Computed values

Q: What does DFT (LDA) give for Cs2SeF2Br3Cl (Fmm2)?
A: The volume is 27.9 Å^3/atom.

Task: estimate the vdW-DF-cx result for Sr2CuZnO4 (P4/mmm).
Answer: density of states N(E) averaged over approximately E_F ± 0.2 eV 0.086 states/eV per atom

Q: What does DFT (r2SCAN) give for V2Ta (P-3m1) (on the lattice of V2W)?
A: The average nearest-neighbour interatomic distance is 2.603 angstrom and the mean distance d_avg of the 8 nearest atoms from the Ta site is 2.652 angstrom.

Task: estimate the r2SCAN+SOC result for Ag2CdThTe4 (P2/m).
Answer: theoretical E_g 0.46 eV

Task: estimate the hybrid DFT (HSE06) result for ordered Cd0.5Zn0.5Te (Pmc2_1).
Answer: ω_max(Γ) of the simulation cell 175.1 cm-1

Task: estimate the hybrid DFT (HSE06) result for CdAl2SeTe3 (P1).
Answer: theoretical E_g 2.52 eV

Task: estimate the BLYP result for Hf6N2O (P-31m).
Answer: density of states N(E) averaged over approximately E_F ± 0.2 eV 0.646 states/eV per atom

Q: What does RS-DDH give for ordered AlP0.8Sb0.2 (Cm)?
A: The theoretical E_g is 1.33 eV.

Q: What does DFT-PBEsol give for HfSn3O8 (Pm) (on the lattice of HfTi3O8)?
A: The average nearest-neighbour interatomic distance is 1.966 angstrom and the mean distance d_avg of the 5 nearest atoms from the Sn site is 2.013 angstrom.

Task: estimate the DFT (LDA) result for TaHfInC (P-3m1).
Answer: volume 15.9 Å^3/atom

Task: estimate the hybrid DFT (HSE06) result for Hg3STeSe (Cc).
Answer: E_form -0.26 eV per atom

Task: estimate the SCAN result for Ag2HgSiS2Se2 (Fmm2).
Answer: electron effective mass 0.11 m0

Q: What does DFT (r2SCAN) give for Ag2TlBiCl6 (R3) (+2% biaxial strain in the (0001) plane)?
A: The volume is 28.6 Å^3/atom.

Q: What does DFT-PBEsol give for Ca2AlTaO6 (R-3)?
A: The average high-frequency dielectric constant is 4.366, the directionally averaged long-wavelength refractive index is 2.089 and the birefringence Δn (n_e − n_o) is -0.035.

Task: estimate the DFT (LDA) result for TiSn2Se6 (C2/m) (-3.6% uniaxial strain along [010]) (remark: without LO-TO splitting).
Answer: top zone-centre optical mode 269 cm-1

Task: estimate the vdW-DF-cx result for Mg6HgSe3Te4 (R3m).
Answer: theoretical smallest valence-to-conduction band gap at the same k-point 0.795 eV

Q: What does r2SCAN+rVV10 give for W2OF8 (C2/m) (+3.6% biaxial strain in the (001) plane, other dimensions held) (remark: doubtful: two programs disagree under rVV10)?
A: The shortest F–neighbor distance in the first coordination shell is 1.833 angstrom.

Experiment gives LiCl (Fm-3m) a refractive index of 1.646 (extrapolated to infinite wavelength).
Q: What does HSE06+BSE give for zinc-blende lithium chloride?
A: The electron–hole binding energy of the lowest direct excitonic state is 1.091 eV, the energy of the lowest optically active exciton is 6.289 eV and the refractive index at λ = 589 nm from the Bethe–Salpeter equation is 1.759.

Task: estimate the DFT (LDA) result for LaZn2Al2 (I4/mmm) (remark: without LO-TO splitting).
Answer: top zone-centre optical mode 272 cm-1

Q: What does MS-B86bl give for Ca3STe2 (P-3m1)?
A: The E_form is -1.81 eV per atom.

Task: estimate the DFT (r2SCAN) result for ScCuSi (P6_3/mmc) (+1.6% biaxial strain in the (0001) plane).
Answer: density of states N(E) averaged over approximately E_F ± 0.2 eV 0.396 states/eV per atom, E_strained − E_unstrained 5.829 meV atom⁻¹ and average in-plane stress (tensile positive) 3.837 GPa

Q: What does DFT-PBEsol give for GaB2As2Sb (P3m1) (remark: doubtful)?
A: The electron effective mass is 0.16 m0.

Q: What does HISS give for KAg3ZrSe4 (P-43m) (+0.8% uniaxial strain along [110])?
A: The volume is 30.8 Å^3/atom.

Q: What does SCAN0 give for Ba2CuNiO4 (C2/m) (-1% biaxial strain in the (001) plane)?
A: The theoretical E_g is 4.08 eV.